First-principles data

Q: What does r2SCAN give for TaYO4 (100) (P2_1, #4) (10.2 Å film)?
A: The calculated band gap is 3.5 eV.
When bulk TaYO4 (phase not stated) is measured, the optical gap is 5.2 eV (luminescence excitation spectrum).

Task: estimate the r2SCAN result for Sr3Zn4Sb4 (C2/m).
Answer: density of states within about 0.4 eV of the Fermi level 0.323 states/eV per atom